Computed values

| Formula | Space group | Method | Result |
|---|---|---|---|
| Mg2VWO6 | P1 | r2SCAN+U | effective density of valence states at 300 K 1.2e+20 per cm³; distance to the next valence band of its spin 0.50 eV; distance to the valence top of the other spin 2.74 eV |
| K2Mg3F8 | C2/m | r²SCAN | energy of formation -3.56 eV per atom |
| Ca3Ir4In7 | C2/m | r²SCAN | interband ε2 (0.5 eV) 71; interband ε2 (0.75 eV) 59; interband ε2 (1 eV) 37; interband ε2 (1.25 eV) 29; interband ε2 (1.5 eV) 26; interband ε2 (2 eV) 17 |
| Ca(OH)At | C2/m | r²SCAN | mean electron mass 0.27 electron masses |